Calculated properties

* AsIn3P2 (space group I4/mmm): MN15-L near-Fermi-level density of states (DOS, window half-width ≈ 0.2 eV) 0.490 states/eV per atom
* CuNiTi4 (space group P4/mmm): DFT-HSE06 near-Fermi-level density of states (DOS, window half-width ≈ 0.2 eV) 0.487 states/eV per atom, shear modulus (VRH average) 59.09 GPa, isotropic Young's modulus in the Voigt–Reuss–Hill (VRH) scheme 155.6 GPa, single-crystal elastic constant C11 234.8 GPa, single-crystal elastic constant C12 77.73 GPa, single-crystal elastic constant C13 120.4 GPa
* scandium disilicide (space group Cmcm): DFT-r2SCAN near-Fermi-level density of states (DOS, window half-width ≈ 0.2 eV) 0.361 states/eV per atom, shear modulus (VRH average) 74.87 GPa, isotropic Young's modulus in the Voigt–Reuss–Hill (VRH) scheme 177.2 GPa, VRH Poisson's ratio 0.183, longitudinal sound speed in the polycrystalline material 7.617 km/s, speed of sound (shear waves, polycrystal) 4.744 km/s
* Cs2F6NaZn (space group Fm-3m), (111) in-plane biaxial strain of +1%, no out-of-plane cell relaxation: DFT-r2SCAN (remark: doubtful: the average over energy may be far from the value at the Fermi level itself, and can even change the other way) near-Fermi-level density of states (DOS, window half-width ≈ 0.2 eV) 0.916 states/eV per atom
* S2Te4V3 (space group P3m1): r²SCAN+rVV10 near-Fermi-level density of states (DOS, window half-width ≈ 0.2 eV) 0.314 states/eV per atom, spin polarization around the Fermi energy 18.24 %, maximum spin magnetic moment on a single atom 1.349 μB
* SeTe (space group C2/m): r²SCAN+rVV10 near-Fermi-level density of states (DOS, window half-width ≈ 0.2 eV) 0.271 states/eV per atom, average electron speed at the Fermi level 8.079 10⁵ m/s
* FeIr3 (space group Pm-3m), same cell size and shape as UIr3: DFT-PBEsol near-Fermi-level density of states (DOS, window half-width ≈ 0.2 eV) 1.193 states/eV per atom, average electron speed at the Fermi level 3.015 10⁵ m/s, spin polarization around the Fermi energy 29.15 %, shear modulus (VRH average) 92.20 GPa, isotropic Young's modulus in the Voigt–Reuss–Hill (VRH) scheme 221.2 GPa, single-crystal elastic constant C11 217.3 GPa
* LiPtPd2 (space group P4/mmm), on the lattice of MgPtPd2: MS-PBEl near-Fermi-level density of states (DOS, window half-width ≈ 0.2 eV) 0.811 states/eV per atom, average electron speed at the Fermi level 3.756 10⁵ m/s
* Al2Fe2PdRhTi2 (space group P-4m2): DFT (LDA) near-Fermi-level density of states (DOS, window half-width ≈ 0.2 eV) 0.516 states/eV per atom, maximum spin magnetic moment on a single atom 0.001 μB
* CGe7 (space group P-43m): PBEsol+D3(BJ) near-Fermi-level density of states (DOS, window half-width ≈ 0.2 eV) 0.085 states/eV per atom
* HfFe4Al (space group F-43m), spins up-up-down-down: PBEsol+SOC near-Fermi-level density of states (DOS, window half-width ≈ 0.2 eV) 1.606 states/eV per atom, maximum spin magnetic moment on a single atom 0.840 μB, largest orbital moment magnitude on any atom 0.036 μB, ΔE vs. the FM-start solution 136.7 meV per Fe atom
* Co3AlNi4 (space group P2/m): DFT-r2SCAN near-Fermi-level density of states (DOS, window half-width ≈ 0.2 eV) 0.876 states/eV per atom, spin polarization around the Fermi energy -63.19 %, maximum spin magnetic moment on a single atom 1.841 μB
* C12In, two-dimensional structure: DFT-PBEsol near-Fermi-level density of states (DOS, window half-width ≈ 0.2 eV) 0.150 states/eV per atom
* Sb2SrZn2 (space group P-3m1), under uniaxial strain of +1.2% in the [1-100] direction: rev-vdW-DF2 near-Fermi-level density of states (DOS, window half-width ≈ 0.2 eV) 0.049 states/eV per atom
* PtW3 (space group Pm-3n), same cell size and shape as Nb3Pt: r²SCAN-L near-Fermi-level density of states (DOS, window half-width ≈ 0.2 eV) 1.048 states/eV per atom
* In2Mn3Si (space group Cmmm): r²SCAN+rVV10 near-Fermi-level density of states (DOS, window half-width ≈ 0.2 eV) 0.350 states/eV per atom, spin polarization around the Fermi energy -31.71 %
* AgCoRu (space group Pmm2): DFT-r2SCAN near-Fermi-level density of states (DOS, window half-width ≈ 0.2 eV) 0.770 states/eV per atom, spin polarization around the Fermi energy -40.58 %, maximum spin magnetic moment on a single atom 2.126 μB
* Pd7W (space group I4/mmm): vdW-DF3-opt1 near-Fermi-level density of states (DOS, window half-width ≈ 0.2 eV) 0.753 states/eV per atom
* CuGaPd2 (space group P4/mmm), -0.8% isotropic strain within the (001) plane: DFT (LDA) near-Fermi-level density of states (DOS, window half-width ≈ 0.2 eV) 0.185 states/eV per atom, average electron speed at the Fermi level 5.916 10⁵ m/s
* Al3PtTi2 (space group Cmmm), strained +1.5% in shear between [100] and [010]: DFT-PBEsol near-Fermi-level density of states (DOS, window half-width ≈ 0.2 eV) 0.690 states/eV per atom, strain-induced change in total energy 1.072 meV atom⁻¹, stress in shear 1.509 GPa
* Cu2Cd2SSe3 (space group Cmmm), on the lattice of Cu2Ge2SSe3: r²SCAN-L near-Fermi-level density of states (DOS, window half-width ≈ 0.2 eV) 0.485 states/eV per atom
* CoNiZr2 (space group Amm2), under uniaxial strain of -3% in the [001] direction: vdW-DF-C09 near-Fermi-level density of states (DOS, window half-width ≈ 0.2 eV) 0.828 states/eV per atom, average electron speed at the Fermi level 3.110 10⁵ m/s
* SrLa2TaO6 (space group R-3): DFT-r2SCAN near-Fermi-level density of states (DOS, window half-width ≈ 0.2 eV) 0.475 states/eV per atom
* CoPdAs (space group F-43m): DFT (LDA) near-Fermi-level density of states (DOS, window half-width ≈ 0.2 eV) 0.795 states/eV per atom, average electron speed at the Fermi level 3.185 10⁵ m/s, shear modulus (VRH average) 21.52 GPa, isotropic Young's modulus in the Voigt–Reuss–Hill (VRH) scheme 62.24 GPa, E − E(P4/nmm) 240.6 meV atom⁻¹, VRH Poisson's ratio 0.446